Computed values

TaCu₃Se₃S (R3m)
functional: r²SCAN
average ħω_LO: 35 meV